First-principles data

When Sc5SiSe2S2 (C2/m) is calculated with MS1 (remark: doubtful: it includes the strain energy of another functional's geometry), the mixing energy relative to Sc5SiSe4 and Sc5SiS4 in the I4/m structure is 9.472 meV/atom.